At the DFT-PBEsol level, Ga₅N₄As [I-4m2, #119] shows a bulk modulus B0 of 147 GPa.

According to DFT-PBEsol, intermetallic HfZr₂Ru₃ [P4/mmm, #123] has a bulk modulus B0 of 203 GPa.

According to DFT-HSE06, HgSc₄As₄Se [R3m, #160] (+1.5% [11-20] uniaxial strain) has a theoretical band gap Eg of 2.11 eV.

According to PET-MAD-S 1.6 (machine-learned potential), CaYC₄ (calcium yttrium carbide) [Cmmm, #65] (+2% [001] uniaxial strain) has a cell volume per atom of 15.0 Å³/atom.

At the PET-OMat-S (machine-learned potential) level, Ba₂ReH₇ (barium rhenium hydride) [Cm, #8] (-1.6% isotropic strain within the (001) plane) shows a cell volume per atom of 14.3 Å³/atom.

According to PET-OMAD-S (machine-learned potential), BaMgAg₂V₂O₈ [P-3, #147] has a cell volume per atom of 13.3 Å³/atom.

According to OFR2, Sc₃Sb₂ (scandium antimonide) [R-3m, #166] has a cell volume per atom of 25.3 Å³/atom.

At the revTPSS level, intermetallic LaZnAl [P4/nmm, #129] shows a formation enthalpy of -0.34 eV atom⁻¹.